Relaxed structures from a DFT study of interstitial O at the C core of the 90° Shockley partial in SiC (F-43m)

They can include metastable forms and reference structures, such as a clean host or a free molecule. Learned potentials proposed many of the starting structures, and made any amorphous part.

The defect in the dipole's cell (C288OSi288), relaxed in r2SCAN:
577
Lattice="15.0888 -15.1411 0.0158 16.9147 15.1411 -0.0209 0 0 12.3218" pbc="T T T"
C 12.054 -10.413 0.011
Si 13.837 -9.778 0.01
C 8.442 -7.878 0.017
C 13.823 -7.883 0.007
Si 15.607 -7.256 0.006
C 15.641 -5.366 0.007
C 20.925 -5.389 0.005
Si 22.699 -4.786 0.022
Si 6.601 -4.693 0.01
Si 17.428 -4.738 0.005
C 22.737 -2.919 0.029
C 6.525 -2.803 0.005
C 12.193 -2.824 0.001
C 17.527 -2.849 0.006
Si 2.876 -2.195 0.008
Si 14.031 -2.199 0.004
Si 19.322 -2.23 0
Si 24.482 -2.218 0.043
C 2.618 -0.308 0.03
C 14.289 -0.315 0.005
Si 0.814 0.321 0
Si 16.086 0.321 -0.004
Si 6.051 0.361 0.016
C 16.276 2.21 0.001
C 21.67 2.166 -0.001
C 27.265 2.159 0.008
Si 18.076 2.843 0.001
Si 29.045 2.831 -0.006
Si 12.823 2.898 -0.001
C 18.153 4.734 0.002
C 23.544 4.692 0.032
C 12.867 4.763 0.002
Si 25.351 5.336 0.006
Si 14.629 5.377 0
Si 19.948 5.358 0.008
C 9.34 7.243 -0.008
C 14.637 7.255 -0.001
C 19.966 7.255 0.002
Si 11.104 7.854 0.011
Si 16.401 7.888 -0.004
Si 21.756 7.889 0.005
C 11.082 9.717 0.031
C 16.364 9.774 -0.011
C 21.731 9.79 -0.006
Si 12.827 10.359 -0.006
Si 18.128 10.41 -0.012
Si 10.912 0.501 0.138
Si 23.527 2.771 0.078
C 25.162 -0.438 0.744
Si 8.813 0.505 1.166
C 9.409 -2.731 1.449
C 26.651 -0.481 1.369
C 13.055 -12.935 1.545
Si 14.817 -12.295 1.549
C 14.74 -10.406 1.548
C 20.031 -10.368 1.53
Si 16.507 -9.772 1.547
C 11.13 -7.884 1.547
C 16.491 -7.885 1.546
C 21.777 -7.883 1.536
Si 12.93 -7.253 1.548
Si 18.262 -7.252 1.543
Si 23.548 -7.292 1.546
C 12.965 -5.352 1.548
C 18.29 -5.371 1.544
C 7.55 -5.295 1.547
Si 20.066 -4.756 1.543
Si 9.367 -4.659 1.508
Si 14.77 -4.731 1.548
C 20.143 -2.871 1.544
Si 26.958 -2.333 1.544
Si 11.337 -2.151 1.528
Si 16.688 -2.206 1.545
C 22.164 -0.382 1.504
C 16.913 -0.318 1.541
Si 18.725 0.312 1.524
Si 30.187 0.312 1.509
C 3.261 2.228 1.532
C 13.646 2.218 1.541
C 18.951 2.202 1.54
C 8.448 2.319 1.465
Si 15.423 2.849 1.543
Si 20.784 2.816 1.55
Si 4.983 2.904 1.516
Si 10.199 2.947 1.524
C 15.495 4.736 1.541
C 26.243 4.672 1.541
C 10.22 4.795 1.536
Si 6.698 5.402 1.506
Si 11.989 5.38 1.54
Si 17.274 5.369 1.541
C 11.99 7.242 1.546
C 17.291 7.26 1.538
Si 13.748 7.872 1.539
Si 19.071 7.893 1.539
C 13.716 9.748 1.535
C 19.041 9.788 1.532
Si 15.464 10.394 1.528
Si 20.821 10.432 1.533
C 15.376 12.28 1.515
Si 17.113 12.93 1.519
C 16.896 14.821 1.515
Si 11.132 -9.801 1.552
Si 7.544 -7.227 1.559
C 23.542 -5.446 1.553
Si 25.284 -4.81 1.595
C 25.24 -2.963 1.641
C 3.826 -2.813 1.553
C 14.873 -2.838 1.551
Si 21.92 -2.281 1.551
Si 5.611 -2.143 1.567
C 5.337 -0.257 1.612
C 11.754 -0.3 1.59
Si 3.482 0.343 1.562
Si 13.497 0.327 1.561
Si 26.269 2.734 1.557
C 20.842 4.718 1.55
Si 22.65 5.337 1.571
C 22.666 7.258 1.55
C 24.37 2.13 1.666
Si 23.912 0.249 1.908
C 9.091 -0.277 2.893
Si 8.6 -2.103 3.022
C 29.307 -0.335 3.012
Si 21.337 0.268 3.037
Si 27.45 0.267 2.961
Si 7.578 2.947 3.014
C 7.58 4.801 3.041
Si 14.47 12.914 3.046
C 15.717 -12.926 3.088
Si 17.466 -12.286 3.092
C 12.053 -10.419 3.088
C 17.396 -10.402 3.087
Si 13.837 -9.78 3.087
Si 19.151 -9.761 3.08
C 8.442 -7.88 3.097
C 13.824 -7.886 3.086
C 19.132 -7.889 3.082
Si 15.609 -7.256 3.085
Si 20.896 -7.275 3.078
Si 10.237 -7.229 3.084
C 15.645 -5.366 3.085
C 20.903 -5.417 3.084
C 10.256 -5.301 3.071
Si 22.67 -4.846 3.085
Si 12.08 -4.703 3.088
Si 17.431 -4.736 3.084
Si 6.652 -4.635 3.093
C 22.673 -3.02 3.087
C 27.855 -2.912 3.083
C 12.162 -2.805 3.098
C 17.532 -2.848 3.084
C 6.646 -2.668 3.091
Si 2.869 -2.198 3.087
Si 14.02 -2.192 3.094
Si 19.322 -2.225 3.081
C 2.627 -0.307 3.086
C 14.288 -0.308 3.118
C 19.539 -0.334 3.069
Si 0.828 0.323 3.069
Si 10.863 0.347 3.092
Si 16.092 0.324 3.097
C 11.014 2.237 3.059
C 16.28 2.212 3.084
C 21.653 2.161 3.107
C 27.252 2.168 3.065
C 5.822 2.351 3.068
Si 18.08 2.844 3.082
Si 29.038 2.824 3.06
Si 12.789 2.853 3.076
C 12.847 4.732 3.079
C 18.157 4.738 3.082
C 23.543 4.693 3.133
Si 25.352 5.333 3.088
Si 9.343 5.399 3.071
Si 14.618 5.362 3.079
Si 19.953 5.364 3.087
C 14.63 7.243 3.077
C 9.339 7.252 3.077
C 19.976 7.268 3.081
Si 11.107 7.85 3.086
Si 16.396 7.882 3.077
Si 21.77 7.909 3.086
C 11.09 9.704 3.099
C 16.362 9.769 3.069
C 21.762 9.831 3.075
Si 12.829 10.355 3.079
Si 18.125 10.407 3.07
C 18.029 12.296 3.06
Si 24.359 -2.35 3.217
Si 6.014 0.501 3.215
Si 23.526 2.773 3.19
C 23.834 -0.513 3.726
Si 8.105 0.51 4.251
C 22.304 -0.5 4.424
C 26.765 -0.381 4.522
C 8.438 2.32 4.549
C 13.043 -12.938 4.621
Si 14.812 -12.3 4.627
C 14.736 -10.409 4.628
C 20.03 -10.364 4.63
Si 11.152 -9.779 4.629
Si 16.505 -9.774 4.627
C 11.141 -7.872 4.623
C 16.489 -7.887 4.626
C 21.778 -7.881 4.619
Si 18.26 -7.255 4.622
Si 23.548 -7.285 4.632
Si 7.543 -7.23 4.638
Si 12.936 -7.247 4.625
C 12.972 -5.352 4.623
C 18.287 -5.376 4.625
C 23.546 -5.43 4.637
C 7.549 -5.3 4.633
Si 20.061 -4.767 4.622
Si 9.364 -4.662 4.623
Si 14.776 -4.73 4.625
C 20.136 -2.892 4.623
C 3.808 -2.831 4.622
C 14.884 -2.841 4.627
C 9.401 -2.734 4.62
Si 21.908 -2.33 4.608
Si 26.969 -2.278 4.605
Si 16.697 -2.205 4.625
Si 5.575 -2.144 4.628
C 16.936 -0.319 4.629
Si 3.419 0.335 4.646
Si 18.738 0.316 4.614
Si 30.168 0.309 4.57
C 3.254 2.229 4.622
C 13.634 2.221 4.622
C 18.945 2.206 4.625
Si 15.42 2.847 4.621
Si 20.77 2.824 4.628
Si 26.346 2.811 4.634
Si 4.979 2.909 4.62
Si 10.193 2.901 4.597
C 15.492 4.735 4.621
C 20.837 4.724 4.632
C 26.281 4.714 4.621
C 10.215 4.766 4.606
Si 6.699 5.4 4.592
Si 11.984 5.368 4.619
Si 17.273 5.366 4.622
C 11.989 7.231 4.622
C 17.289 7.256 4.618
C 22.663 7.262 4.633
Si 13.749 7.864 4.618
Si 19.068 7.889 4.62
C 13.72 9.737 4.613
C 19.037 9.781 4.611
Si 15.464 10.394 4.607
Si 20.815 10.423 4.613
C 15.375 12.284 4.593
Si 17.114 12.931 4.598
C 16.898 14.824 4.585
Si 25.306 -4.834 4.654
C 25.285 -2.983 4.689
Si 11.293 -2.154 4.653
C 5.163 -0.283 4.682
C 11.572 -0.269 4.697
Si 13.432 0.339 4.652
C 24.564 2.142 4.735
Si 22.644 5.346 4.652
Si 25.019 0.252 4.893
C 7.825 -0.284 5.961
C 27.854 -2.922 6.144
Si 8.319 -2.137 6.093
C 19.634 -0.338 6.115
C 29.368 -0.341 6.122
Si 21.5 0.265 6.062
Si 27.576 0.259 6.067
C 21.688 2.161 6.144
C 5.874 2.256 6.144
Si 7.587 2.934 6.101
C 7.578 4.789 6.127
Si 9.344 5.386 6.145
Si 12.832 10.349 6.148
C 18.032 12.299 6.143
Si 14.477 12.905 6.131
C 15.71 -12.927 6.171
Si 17.459 -12.285 6.172
C 12.056 -10.415 6.17
C 17.395 -10.397 6.168
Si 13.838 -9.778 6.17
Si 19.149 -9.743 6.162
C 8.443 -7.881 6.178
C 13.824 -7.883 6.168
C 19.138 -7.869 6.163
Si 15.61 -7.254 6.167
Si 20.907 -7.255 6.16
Si 10.241 -7.24 6.164
C 15.646 -5.363 6.167
C 20.928 -5.381 6.165
C 10.271 -5.328 6.151
Si 22.701 -4.789 6.176
Si 6.6 -4.694 6.172
Si 12.09 -4.715 6.163
Si 17.434 -4.734 6.165
C 22.757 -2.901 6.177
C 6.524 -2.803 6.166
C 12.194 -2.823 6.162
C 17.54 -2.844 6.166
Si 2.875 -2.195 6.171
Si 14.033 -2.197 6.166
Si 19.339 -2.222 6.157
C 2.616 -0.308 6.194
C 14.293 -0.314 6.168
Si 0.812 0.322 6.167
Si 16.093 0.323 6.16
Si 6.051 0.361 6.177
C 16.277 2.211 6.164
C 27.272 2.155 6.162
C 11.07 2.346 6.153
Si 18.078 2.843 6.163
Si 23.542 2.755 6.215
Si 29.048 2.829 6.152
Si 12.822 2.898 6.161
C 18.153 4.734 6.165
C 23.551 4.679 6.191
C 12.867 4.763 6.162
Si 25.354 5.332 6.165
Si 14.628 5.378 6.162
Si 19.948 5.357 6.169
C 9.34 7.241 6.154
C 14.636 7.255 6.161
C 19.966 7.255 6.164
Si 11.108 7.841 6.163
Si 16.4 7.888 6.157
Si 21.755 7.89 6.169
C 11.09 9.697 6.176
C 16.364 9.775 6.151
C 21.731 9.79 6.157
Si 18.127 10.41 6.151
Si 24.535 -2.352 6.27
Si 10.912 0.501 6.3
C 25.083 -0.533 6.644
Si 8.812 0.505 7.327
C 26.592 -0.504 7.449
C 9.409 -2.732 7.61
C 8.447 2.318 7.627
C 13.052 -12.936 7.707
Si 14.815 -12.296 7.711
C 14.739 -10.406 7.709
C 20.031 -10.367 7.691
Si 11.133 -9.805 7.712
Si 16.507 -9.771 7.708
C 11.13 -7.887 7.708
C 16.493 -7.884 7.707
C 21.776 -7.882 7.697
Si 12.93 -7.254 7.709
Si 23.545 -7.294 7.708
Si 7.545 -7.23 7.72
Si 18.264 -7.25 7.705
C 12.966 -5.352 7.709
C 18.295 -5.367 7.706
C 23.542 -5.443 7.715
C 7.55 -5.297 7.708
Si 25.306 -4.872 7.748
Si 20.071 -4.751 7.706
Si 9.367 -4.66 7.669
Si 14.772 -4.73 7.708
C 20.157 -2.865 7.704
C 3.825 -2.813 7.715
C 14.879 -2.837 7.711
Si 21.933 -2.267 7.711
Si 26.976 -2.34 7.686
Si 11.337 -2.151 7.688
Si 16.697 -2.205 7.705
Si 5.61 -2.144 7.728
C 22.187 -0.365 7.675
C 16.939 -0.318 7.696
Si 3.482 0.344 7.724
Si 13.498 0.328 7.722
Si 18.766 0.309 7.676
Si 30.167 0.31 7.674
C 3.261 2.229 7.694
C 13.646 2.22 7.702
C 18.963 2.198 7.698
Si 26.281 2.723 7.708
Si 20.797 2.808 7.703
Si 4.983 2.904 7.677
Si 10.199 2.946 7.685
Si 15.423 2.85 7.704
C 15.494 4.737 7.703
C 20.847 4.711 7.707
C 26.243 4.662 7.699
C 10.219 4.794 7.697
Si 22.655 5.327 7.731
Si 6.697 5.402 7.667
Si 11.989 5.378 7.701
Si 17.273 5.369 7.703
C 11.99 7.239 7.707
C 17.29 7.26 7.7
C 22.668 7.251 7.71
Si 13.747 7.872 7.701
Si 19.07 7.892 7.701
C 13.714 9.75 7.698
C 19.041 9.788 7.694
Si 15.463 10.396 7.69
Si 20.82 10.432 7.695
C 15.372 12.281 7.677
Si 17.11 12.931 7.681
C 16.884 14.822 7.68
C 25.287 -3.042 7.8
C 5.337 -0.257 7.774
C 11.755 -0.299 7.751
Si 23.959 0.216 7.818
C 24.387 2.072 7.814
C 9.091 -0.277 9.054
Si 27.369 0.26 9.141
C 15.716 -12.926 9.249
C 12.05 -10.423 9.25
C 17.396 -10.401 9.248
Si 13.835 -9.783 9.248
Si 19.151 -9.759 9.242
C 13.823 -7.888 9.247
C 19.134 -7.885 9.244
Si 15.608 -7.257 9.246
Si 20.899 -7.269 9.24
Si 10.237 -7.23 9.245
C 15.645 -5.367 9.246
C 20.909 -5.407 9.246
C 10.257 -5.302 9.232
Si 12.081 -4.704 9.248
Si 17.432 -4.737 9.246
C 27.849 -2.897 9.246
C 17.535 -2.849 9.244
Si 2.867 -2.197 9.247
Si 19.329 -2.23 9.247
Si 8.6 -2.104 9.182
O 24.317 -0.717 9.233
C 2.624 -0.307 9.247
C 19.562 -0.338 9.235
C 29.262 -0.336 9.175
Si 0.824 0.323 9.23
Si 21.356 0.287 9.228
C 11.014 2.237 9.22
C 16.284 2.211 9.242
C 27.239 2.163 9.227
C 5.822 2.352 9.229
Si 18.085 2.841 9.24
Si 29.032 2.817 9.221
Si 7.578 2.947 9.175
Si 12.788 2.854 9.237
C 12.846 4.734 9.242
C 18.159 4.735 9.241
C 7.58 4.801 9.202
Si 25.355 5.329 9.248
Si 9.342 5.399 9.232
Si 14.617 5.363 9.241
Si 19.955 5.36 9.246
C 14.629 7.245 9.24
C 9.338 7.252 9.239
C 19.977 7.265 9.24
Si 16.395 7.883 9.238
Si 21.771 7.906 9.245
C 16.36 9.77 9.231
C 21.763 9.829 9.235
Si 12.826 10.359 9.243
Si 18.124 10.407 9.231
C 18.026 12.296 9.221
Si 14.465 12.918 9.208
Si 17.465 -12.286 9.253
C 8.443 -7.884 9.256
Si 22.674 -4.829 9.253
Si 6.652 -4.637 9.253
C 22.694 -2.977 9.255
C 12.163 -2.805 9.258
C 6.646 -2.669 9.252
Si 24.424 -2.441 9.331
Si 14.023 -2.191 9.253
C 14.293 -0.308 9.274
Si 10.863 0.347 9.253
Si 16.1 0.323 9.251
C 21.665 2.166 9.271
C 23.552 4.671 9.287
Si 11.109 7.841 9.252
C 11.094 9.69 9.268
Si 6.015 0.501 9.376
Si 23.536 2.744 9.351
Si 8.106 0.511 10.411
C 23.617 -0.637 10.742
C 22.145 -0.485 10.73
C 26.694 -0.374 10.743
Si 30.154 0.309 10.728
C 8.438 2.321 10.71
C 16.89 14.824 10.741
C 13.037 -12.939 10.783
Si 14.808 -12.301 10.788
C 14.734 -10.411 10.789
C 20.03 -10.363 10.791
Si 11.153 -9.775 10.791
Si 16.503 -9.776 10.788
C 11.142 -7.869 10.784
C 16.487 -7.891 10.787
C 21.779 -7.88 10.78
Si 18.257 -7.259 10.784
Si 23.547 -7.28 10.794
Si 7.544 -7.231 10.797
Si 12.936 -7.247 10.786
C 12.971 -5.352 10.783
C 18.281 -5.384 10.786
C 23.547 -5.424 10.8
C 7.549 -5.301 10.793
Si 20.052 -4.776 10.789
Si 25.31 -4.832 10.826
Si 9.364 -4.662 10.784
Si 14.774 -4.731 10.786
C 25.3 -2.984 10.841
C 20.118 -2.914 10.788
C 3.808 -2.832 10.782
C 14.883 -2.842 10.786
C 9.402 -2.735 10.78
Si 21.885 -2.333 10.803
Si 26.964 -2.268 10.784
Si 11.294 -2.154 10.812
Si 16.695 -2.207 10.784
Si 5.575 -2.145 10.788
C 5.164 -0.283 10.842
C 16.932 -0.321 10.785
Si 3.42 0.335 10.806
Si 13.433 0.339 10.81
Si 18.732 0.313 10.777
C 3.254 2.229 10.782
C 13.635 2.22 10.782
C 18.946 2.204 10.784
Si 15.421 2.846 10.78
Si 20.771 2.823 10.795
Si 26.345 2.824 10.798
Si 4.979 2.91 10.78
Si 10.194 2.902 10.758
C 15.493 4.734 10.781
C 20.838 4.723 10.791
C 26.285 4.723 10.784
C 10.215 4.767 10.767
Si 22.647 5.34 10.809
Si 6.699 5.401 10.753
Si 11.984 5.37 10.784
Si 17.274 5.365 10.781
C 11.987 7.235 10.792
C 17.289 7.256 10.778
C 22.665 7.258 10.789
Si 13.747 7.868 10.781
Si 19.069 7.887 10.779
C 13.716 9.743 10.778
C 19.037 9.781 10.771
Si 15.462 10.396 10.769
Si 20.815 10.422 10.772
C 15.37 12.286 10.755
Si 17.111 12.932 10.758
C 11.573 -0.269 10.856
C 24.566 2.168 10.91
Si 25.007 0.339 11.349
C 7.825 -0.284 12.121
C 15.71 -12.927 12.33
Si 17.459 -12.286 12.332
C 17.395 -10.399 12.329
Si 19.148 -9.744 12.324
C 19.136 -7.873 12.325
Si 20.906 -7.257 12.322
Si 10.242 -7.238 12.326
C 10.271 -5.326 12.312
Si 12.09 -4.715 12.324
C 27.847 -2.913 12.317
Si 8.319 -2.137 12.254
C 19.571 -0.339 12.304
C 29.374 -0.34 12.284
Si 21.395 0.273 12.286
Si 27.586 0.259 12.259
C 5.874 2.256 12.305
C 11.071 2.346 12.314
Si 7.588 2.935 12.262
C 7.579 4.79 12.287
Si 9.344 5.388 12.306
C 18.032 12.299 12.302
Si 14.473 12.906 12.297
